Calculated properties

We ran BLYP on the (10-10) surface of PdAuIn2 (P-3m1) (10.9 Å film) (remark: doubtful: it includes the strain energy of another functional's geometry) and found that its surface energy is 0.50 J m-2. We ran LDA on the (101) face of tetragonal Ti₂Ge (I4/mcm, #140) (3.9 Å film) (remark: doubtful: it includes the strain energy of another functional's geometry) and found that its surface energy is 2.14 J m-2. We ran PET-MAD-S 1.6 (machine-learned potential) on the (100) surface of HfWS4 (P21) (11.3 Å film) and found that its surface energy is 0.73 J m-2. We ran HSE06 on the (11-20) face of hexagonal BaPtZn (P-6m2, #187) (17.5 Å film) (remark: doubtful: it includes the strain energy of another functional's geometry) and found that its surface energy is 0.66 J m-2.